As measured, Ru (hcp, P63/mmc) has a work function of 4.71 eV (298 K).
Q: What does PBEsol give for the cubic Ru (111) surface [Fm-3m] (6.5 Å thin film)?
A: The work function is 5.17 eV.

Task: estimate the PBEsol result for a (11-20) film of AgAl3 (about 10 Å thick, with Zn for the outermost Ag).
Answer: work function 4.14 eV

Task: estimate the PBEsol result for As substituting for Te in a sheet of TlGaSeTe (25% As) (remark: doubtful).
Answer: work function 4.96 eV

Q: What does PBEsol give for the tetragonal Cu3SbSe4 (100) surface [I-42m] (8.4 Å thin film)?
A: The work function is 4.96 eV.

Task: estimate the PBEsol result for a film, in (010) orientation, of Be3ZnO4 (beryllium zinc oxide) (thickness ≈ 10 Å, indices referred to the ordered cell, S substituted for the outermost O).
Answer: work function 4.83 eV

Q: What does LDA give for the (110) surface plane of orthorhombic ScVGe4 (scandium vanadium germanide) [F222] (8.8 Å thin film)?
A: The work function is 4.14 eV.

Q: What does r2SCAN+D3(BJ)-ATM give for the tetragonal NbSiAs (100) surface [P4/nmm] (8.7 Å thin film)?
A: The work function is 4.54 eV.

Task: estimate the r2SCAN result for the (110) surface plane of tetragonal Ru2PtNi2Al5 intermetallic [P4/mmm] (4.3 Å thin film).
Answer: work function 4.85 eV

Task: estimate the PBEsol result for the (11-20) surface plane of hexagonal VMoN2 (vanadium molybdenum nitride) [P-6m2] (6.9 Å thin film).
Answer: work function 3.92 eV

Q: What does PBE give for the (11-20) surface plane of rhombohedral ScNbCo2Sb2 (scandium niobium cobalt antimonide) [R3m] (6.3 Å thin film)?
A: The work function is 3.84 eV.

Task: estimate the r2SCAN result for a film, in (001) orientation, of TiCu intermetallic (thickness of about 12 Å, with substitution of the outermost Ti by Ni).
Answer: work function 4.55 eV

Q: What does PBE give for the (001) surface plane of tetragonal LiNiO2 (lithium nickel oxide) [I4_1/amd] (4.2 Å thin film)?
A: The work function is 5.40 eV.

Q: What does PBE give for the tetragonal ZrSiSe (100) surface [P4/nmm] (3.6 Å thin film)?
A: The work function is 4.63 eV.

Task: estimate the LDA result for the (001) surface of Ta2NbC3 [Immm] (18.9 Å film).
Answer: work function 4.18 eV

When HfN (Fm-3m) is measured, the work function is 3.7 eV.
Task: estimate the PBEsol result for the rock-salt HfN (001) surface [Fm-3m] (13.5 Å thin film).
Answer: work function 2.33 eV

Task: estimate the PBE result for the antifluorite Ir2P (111) surface (12.9 Å thin film).
Answer: work function 4.97 eV

Task: estimate the HSE06 result for the (110) surface plane of cubic RuGe (ruthenium germanide) [Pm-3m] (8.5 Å thin film) (remark: doubtful: the k-mesh, or the interpolation on it, may be too coarse).
Answer: work function 4.98 eV

As measured, SiC (phase not stated) has a work function of 3.5 eV (effective Richardson value, thermionic emission).
Task: estimate the PBEsol result for the (11-20) surface of SiC [P63/mmc] (4.3 Å film).
Answer: work function 5.69 eV

Task: estimate the PBEsol+D3 result for a film, in (111) orientation, of MgAg3 intermetallic (thickness of about 9 Å, with substitution of the outermost Ag by Cd).
Answer: work function 4.28 eV

Q: What does PBE give for the tetragonal Zr2HfCN2 (110) surface [I4mm] (6.9 Å thin film)?
A: The work function is 2.70 eV.

Task: estimate the r2SCAN result for the (010) surface plane of orthorhombic TiVO4 (titanium vanadium oxide) [Cmmm] (13.2 Å thin film).
Answer: work function 5.85 eV

Q: What does PBE give for the monoclinic MoWGe2Si2 (100) surface [C2/m] (4.0 Å thin film)?
A: The work function is 4.46 eV.

Task: estimate the LDA result for the (11-20) surface plane of hexagonal TaPbSe2 (tantalum lead selenide) [P-6m2] (7.0 Å thin film).
Answer: work function 4.59 eV

Q: What does LDA give for the (11-20) surface plane of rhombohedral Cu3Zn intermetallic [R-3m] (5.1 Å thin film)?
A: The work function is 4.62 eV.